Simulation summary

Ta4CrW3N8 (P3m1); DFT-PBEsol; density 14.61 g/cm³; mean distance to the nearest neighbour 2.157 Å; lattice constant a 5.772 Å; lattice constant c 5.669 Å; mean distance from W to its 6 nearest neighbours 2.168 Å; mean distance from Cr to its 6 nearest neighbours 2.199 Å